C1 Eu1 F3 Na2 O3 (Pbca, No. 61)
functional: r2SCAN meta-GGA
net magnetic moment μ: 0.60 μ_B/atom